Simulation summary

compound	system	method	shortest bond length C-H [Å]	longest bond length C-H [Å]	bond length C-N [Å]	height above the adsorbate-free surface's top heavy atom [Å]
clean TiN(100) slab	C atom (bonded to 3 H and N; one of 2 alike) of intact adsorbed HNMe2, adsorbed at an areal density of 0.86/nm²	r²SCAN+rVV10	1.09	1.10	1.47	2.9